DFT results

cubic SnO2 in Pa-3, Pb-on-Sn substitution, on 1 of 8 sublattice sites by TM (remark: doubtful: it includes the strain energy of another functional's geometry) -> substitution energy E_sub 2.68 eV
Y2Au2Pb, (100) film, about 8 Å thick, with Cd for the outermost Au by PBEsol -> mean nearest-neighbour distance 2.950 Å, thickness t measured between outermost atomic centres 6.689 Å, distance from a substituted site to the nearest host atom in the film 3.001 Å
V3Mo5N8 in P2/m, neutral vanadium-on-Mo antisite defect (site 1 of 4), supercell size: 32 atoms, reference: pure elements by MS-PBEl (remark: doubtful: it includes the strain energy of another functional's geometry) -> formation energy E_f -1.67 eV
MgAgCu in P4/nmm by r2SCAN+SOC -> density of states N(E) averaged over approximately E_F ± 0.2 eV 0.297 states/eV per atom
SrHN in Cmcm, (001) surface, 13.6 Å film by HISS -> calculated band gap E_g 2.59 eV
Zr6Mn7 in R-3m, (10-11) surface, 12.5 Å film by r²SCAN -> surface formation energy 2.34 J/m²
Mg2InVO6 in R3 by r²SCAN -> unit-cell parameter a 5.156 Å, c-axis length 13.82 Å
Mg3Cd3S2Te4 in P1 by HSE06 -> calculated max. energy gap near E_F 1.994 eV, calculated energy of the lowest unoccupied state relative to the highest occupied state 1.994 eV
(010) AgCoF4 surface in Cmmm, film 10.9 angstroms in thickness by HSE06 (remark: not the ground state) -> surface formation energy 0.13 J/m²
Ca3La5Se8 in R-3m, neutral vacancy on the Se sublattice (next to 3 Ca and 3 La), 32-atom supercell by PBEsol+D3(BJ) -> density of states N(E) averaged over approximately E_F ± 0.4 eV 0.532 states/eV per atom
Sr2Rh3Sb4 in Fmmm by PBEsol -> density of states N(E) averaged over approximately E_F ± 0.2 eV 0.522 states/eV per atom
Pb3Zr2SnO9 in Cm by PBEsol (remark: doubtful) -> harmonic average of the effective mass of holes over crystal directions 0.966 m₀
Sb2AsS2 in C2/m, Zn-on-S substitution (3-fold site), 25% Zn-doped by LDA -> calculated energy of the lowest unoccupied state relative to the highest occupied state 0.168 eV
WZn6 in Fm-3m, neutral vacancy on the W sublattice, 28-atom supercell by r²SCAN -> average outward movement of the atoms coordinating the defect site -0.002 Å, displacement d_max of the most displaced host atom 0.014 Å
BaCaF2 in R-3m by PBEsol -> formation energy per atom -2.90 eV atom⁻¹
Fe5Co7 in P3m1 by PBEsol (remark: doubtful) -> unit-cell parameter a 2.444 Å, c-axis length 23.86 Å
(11-20) PdNiCu2 surface in R-3m, film 6.5 angstroms in thickness by PBEsol -> surface formation energy 2.02 J/m²
In4Ga4PSb7 in Pm, Ge-on-Ga substitution (site 1 of 4), on 1 of 8 sublattice sites by HSE06 (remark: doubtful: it includes the strain energy of another functional's geometry) -> substitution energy E_sub 1.31 eV
Y4AgAl3, (110) thin film, approximately 10 Å thick, with Ga on the outermost Al sites by HSE06 -> calculated band gap E_g 0.00 eV
Ba2PdCuP2 in P-6m2, neutral vacancy on the Pd sublattice, supercell size: 24 atoms, reference: pure elements by PBEsol -> formation energy E_f 1.36 eV
(100) LaRh2B2N surface in I4/mmm, film 7.7 angstroms in thickness by PBEsol -> work function Φ 3.90 eV
TiCrN in P4/nmm, neutral N vacancy, 24-atom cell by HSE06 -> density of states N(E) averaged over approximately E_F ± 0.4 eV 0.396 states/eV per atom
(010) WIrO4 surface in Cmmm, film 10.0 angstroms in thickness by LDA -> calculated band gap E_g 0.00 eV
Cs2TiF4Cl2 in C2/m by mBEEF (remark: doubtful: it includes the strain energy of another functional's geometry) -> formation energy per atom -3.04 eV atom⁻¹
InAl2B3N6 in Cm by PBEsol -> calculated max. energy gap near E_F 1.555 eV, calculated energy of the lowest unoccupied state relative to the highest occupied state 1.555 eV
beta-Al2TiO5 in Cmcm, Zr-on-Ti substitution, on 1 of 6 sublattice sites by DD-RSH-CAM -> calculated max. energy gap near E_F 6.743 eV, calculated energy of the lowest unoccupied state relative to the highest occupied state 6.743 eV
alpha-FeMoO4 in C2/m, Bi-on-Fe substitution (site 1 of 2), on 1 of 4 sublattice sites by HSE06 -> density of states N(E) averaged over approximately E_F ± 0.4 eV 0.005 states/eV per atom, cell spin magnetic moment 11 Bohr magnetons, maximum local spin moment 3.616 Bohr magnetons
CsRb3Ag2PAs in Pm by HSE06 -> formation energy per atom -0.37 eV atom⁻¹
Ti2Co3NiSi3Ge in P1 by r2SCAN+rVV10 -> cell volume per atom 12.8 Å³/atom
LuB12 in Fm-3m, (001) surface, 7.4 Å film by r2SCAN+rVV10 -> surface formation energy 4.28 J/m²
(100) BaIrGe surface in P4/nmm, film 4.2 angstroms in thickness by PBEsol -> calculated band gap E_g 0.00 eV
InGa3TeSe3 in P1, neutral Se-on-Te antisite defect (site 1 of 2), 32-atom supercell by r2SCAN+D3(BJ) -> average outward movement of the atoms coordinating the defect site -0.058 Å, displacement d_max of the most displaced host atom 0.087 Å